compound; system; method; remark; 0 K thermochemical limit for the reaction [eV]
gas-phase dissociative ionization e⁻ + SiH2(SMe) → SiH2 + SMe⁺ (rearranged) + 2 e⁻; -; B2GP-PLYP-D3(BJ)//ωB97X-D3(BJ); not checked against measurements; 10.67
dissociative electron attachment to gas-phase GeF4(NH3) giving GeF3(NH3)⁻ (a weakly bound complex of fragments) + F; -; CCSD(T)//ωB97X-D3(BJ); not checked against measurements; 2.00
the gas-phase dissociative ionization e⁻ + HfCl4(C2H4) → HfCl3(C2H4) + Cl⁺ + 2 e⁻; -; CCSD(T)//ωB97X-D3(BJ); not checked against measurements; 17.11
gas-phase dissociative ionization e⁻ + ScEt2(NH2) → ScEt2 + NH2⁺ + 2 e⁻; -; B2GP-PLYP-D3(BJ)//ωB97X-D3(BJ); not checked against measurements; 15.56
gas-phase dissociative ionization e⁻ + Zr(NHtBu)(OMe)3 → Zr(OMe)3 + NHtBu⁺ (rearranged) + 2 e⁻; -; PBE0-D3(BJ)//ωB97X-D3(BJ); not checked against measurements; 8.81
gas-phase dissociative electron attachment e⁻ + Mn(OH)(acac) → Mn(acac) + OH⁻; acac: acetylacetonato; B2GP-PLYP-D3(BJ)//ωB97X-D3(BJ); not checked against measurements; 2.62
gas-phase dissociative electron attachment e⁻ + NbCl4(OtBu) → NbCl3(OtBu)⁻ + Cl; -; r2SCAN-D4//ωB97X-D3(BJ); not checked against measurements; 1.74
gas-phase ion-pair formation e⁻ + InMe(NMe2)2 → InMe(NMe2)⁻ + NMe2⁺ (rearranged) + e⁻; -; ωB97M-V//ωB97X-D3(BJ); not checked against measurements; 6.63